Calculations on substitutional Hf on the Y site in intermetallic Mg₂YAg in No. 63 (1 out of 8) with SG4 (remark: doubtful: it includes the strain energy of another functional's geometry) yield a substitution energy of 1.48 eV.
With r2SCAN, we obtain for the (010) facet of ruthenium antimonide (RuSb) in No. 62 (7.6 Å thick film) a work function φ of 4.59 eV.
With HSE06, we obtain for the (110) surface of RuNbO4 in I41md (9.6 Å film) a highest spin moment of any atom of 0.693 μB.
With TASK, we obtain for intermetallic Sc₃Co₂Pd in No. 123 a N(E) within ~0.4 eV of EF of 0.353 states/eV per atom, a spin polarization near EF of 37.74 % and a highest spin moment of any atom of 1.360 μB.
Calculations on the (10-10) surface of Sc3Ru3BP2 in P-62m (16.9 Å film) with PBEsol yield a work function φ of 3.71 eV.
With vdW-DF-C09, we obtain for the intermetallic PdNi₅(11-20) surface in No. 187 (3.8 Å thick film) a computed energy gap of 0.00 eV.
With HISS, we obtain for a sheet of MoSSe (remark: doubtful) a conduction band minimum below the vacuum level of 4.63 eV.
Calculations on the As1 Hg1 P1(11-20) surface in No. 160 (7.0 Å thick film) with HISS+SOC yield a computed minimum vertical band gap of 0.655 eV.
Calculations on a neutral Ge-on-Hf antisite in HfGeO4 in P21212 (24-atom cell, from the pure elements) with PBEsol yield a defect formation energy of 5.69 eV.
Calculations on the (11-20) facet of platinum palladium germanide (Pt₂PdGe₄) in No. 166 (6.0 Å thick film) with r2SCAN+SOC yield a work function φ of 4.73 eV.
Calculations on intermetallic CaLaPdAu in No. 216 with r2SCAN yield a computed energy gap of 0.00 eV.
Calculations on Mg substituting for Zn in ZnSnSb2 in I-42d (1 in 10) with PBEsol yield a substitution energy of -0.25 eV.